Computed values

AgPt2Zr (I4/mmm) | DFT (r2SCAN) | interband imaginary permittivity ε″ at 0.5 eV 1.1 | interband imaginary permittivity ε″ at 0.75 eV 2.7 | interband imaginary permittivity ε″ at 1 eV 6.5 | interband imaginary permittivity ε″ at 1.25 eV 22 | interband imaginary permittivity ε″ at 1.5 eV 29 | interband imaginary permittivity ε″ at 2 eV 25
Ba2Zn3In4Ge (P-4m2) | DFT (r2SCAN) | interband imaginary permittivity ε″ at 3 eV 14 | interband imaginary permittivity ε″ at 5 eV 5.3
As2BaOZr2 (P4/mmm) | DFT (r2SCAN) | interband imaginary permittivity ε″ at 3 eV 9.7 | interband imaginary permittivity ε″ at 5 eV 8.3
Al2GaPt4Y (R-3m) | DFT (r2SCAN) | interband imaginary permittivity ε″ at 3 eV 7.6 | interband imaginary permittivity ε″ at 5 eV 7.1
Sn2TaTi3 (Cmmm) | DFT (r2SCAN) | interband imaginary permittivity ε″ at 3 eV 15 | interband imaginary permittivity ε″ at 5 eV 11
Hf6In2Zn (P-62m) | DFT (r2SCAN) | interband imaginary permittivity ε″ at 3 eV 11 | interband imaginary permittivity ε″ at 5 eV 8.5
Ba2AgAuAs2 (P-6m2) | r2SCAN+rVV10 | interband imaginary permittivity ε″ at 3 eV 10 | interband imaginary permittivity ε″ at 5 eV 7.3
Co9Cr2Fe (P4/mmm) | DFT (r2SCAN) | interband imaginary permittivity ε″ at 0.5 eV 98 | interband imaginary permittivity ε″ at 0.75 eV 60 | interband imaginary permittivity ε″ at 1 eV 52 | interband imaginary permittivity ε″ at 1.25 eV 46 | interband imaginary permittivity ε″ at 1.5 eV 46 | interband imaginary permittivity ε″ at 2 eV 30
Cu3Sn (P63/mmc) | DFT (r2SCAN) | interband imaginary permittivity ε″ at 0.5 eV 75 | interband imaginary permittivity ε″ at 0.75 eV 26 | interband imaginary permittivity ε″ at 1 eV 11 | interband imaginary permittivity ε″ at 1.25 eV 5.5 | interband imaginary permittivity ε″ at 1.5 eV 6.9 | interband imaginary permittivity ε″ at 2 eV 26
CaPd2Sr2 (Immm) | DFT (r2SCAN) | interband imaginary permittivity ε″ at 3 eV 6.5 | interband imaginary permittivity ε″ at 5 eV 2.9
MnV8 (I4/mmm) | DFT (r2SCAN) | interband imaginary permittivity ε″ at 0.5 eV 67 | interband imaginary permittivity ε″ at 0.75 eV 33 | interband imaginary permittivity ε″ at 1 eV 21 | interband imaginary permittivity ε″ at 1.25 eV 22 | interband imaginary permittivity ε″ at 1.5 eV 26 | interband imaginary permittivity ε″ at 2 eV 26
Al12CuSc4 (Im-3m) | DFT (r2SCAN) | interband imaginary permittivity ε″ at 0.5 eV 70 | interband imaginary permittivity ε″ at 0.75 eV 63 | interband imaginary permittivity ε″ at 1 eV 37 | interband imaginary permittivity ε″ at 1.25 eV 27 | interband imaginary permittivity ε″ at 1.5 eV 33 | interband imaginary permittivity ε″ at 2 eV 31
HfP4Y3 (Cmmm) | DFT (r2SCAN) | interband imaginary permittivity ε″ at 3 eV 11 | interband imaginary permittivity ε″ at 5 eV 9.4
Ba2BiGaP (P21/m) | r2SCAN+rVV10 | interband imaginary permittivity ε″ at 3 eV 9.0 | interband imaginary permittivity ε″ at 5 eV 7.3
CuMg6Pd10 (P-31m) | DFT (r2SCAN) | interband imaginary permittivity ε″ at 0.5 eV 62 | interband imaginary permittivity ε″ at 0.75 eV 42 | interband imaginary permittivity ε″ at 1 eV 27 | interband imaginary permittivity ε″ at 1.25 eV 23 | interband imaginary permittivity ε″ at 1.5 eV 19 | interband imaginary permittivity ε″ at 2 eV 14
Au3Sb (Pm-3m) | DFT (r2SCAN) | interband imaginary permittivity ε″ at 0.5 eV 49 | interband imaginary permittivity ε″ at 0.75 eV 22 | interband imaginary permittivity ε″ at 1 eV 20 | interband imaginary permittivity ε″ at 1.25 eV 26 | interband imaginary permittivity ε″ at 1.5 eV 30 | interband imaginary permittivity ε″ at 2 eV 23
HfZrMnRh (P4mm) | DFT (r2SCAN) | interband imaginary permittivity ε″ at 0.5 eV 73 | interband imaginary permittivity ε″ at 0.75 eV 59 | interband imaginary permittivity ε″ at 1 eV 39 | interband imaginary permittivity ε″ at 1.25 eV 33 | interband imaginary permittivity ε″ at 1.5 eV 25 | interband imaginary permittivity ε″ at 2 eV 21
As4Ba2Pt3Rh (P-4m2) | DFT (r2SCAN) | interband imaginary permittivity ε″ at 3 eV 8.2 | interband imaginary permittivity ε″ at 5 eV 7.7
Sc6RhAs2 (P-62m) | DFT (r2SCAN) | interband imaginary permittivity ε″ at 3 eV 11 | interband imaginary permittivity ε″ at 5 eV 7.8
ordered In0.125Ga0.75Al0.125 (Amm2) | DFT (r2SCAN) | interband imaginary permittivity ε″ at 0.5 eV 183 | interband imaginary permittivity ε″ at 0.75 eV 112 | interband imaginary permittivity ε″ at 1 eV 64 | interband imaginary permittivity ε″ at 1.25 eV 35 | interband imaginary permittivity ε″ at 1.5 eV 27 | interband imaginary permittivity ε″ at 2 eV 18
Ti8Si2C3N3 (P-3m1) | DFT (r2SCAN) | interband imaginary permittivity ε″ at 3 eV 12 | interband imaginary permittivity ε″ at 5 eV 9.4
La3Ni3Sn (P63/m) | DFT (r2SCAN) | interband imaginary permittivity ε″ at 3 eV 12 | interband imaginary permittivity ε″ at 5 eV 7.5
NbTa11 (Cmmm) | DFT (r2SCAN) | interband imaginary permittivity ε″ at 0.5 eV 16 | interband imaginary permittivity ε″ at 0.75 eV 6.9 | interband imaginary permittivity ε″ at 1 eV 6.4 | interband imaginary permittivity ε″ at 1.25 eV 7.4 | interband imaginary permittivity ε″ at 1.5 eV 7.2 | interband imaginary permittivity ε″ at 2 eV 5.9
Ag5In6 (C2/m) | DFT (r2SCAN) | interband imaginary permittivity ε″ at 0.5 eV 168 | interband imaginary permittivity ε″ at 0.75 eV 100 | interband imaginary permittivity ε″ at 1 eV 62 | interband imaginary permittivity ε″ at 1.25 eV 38 | interband imaginary permittivity ε″ at 1.5 eV 24 | interband imaginary permittivity ε″ at 2 eV 12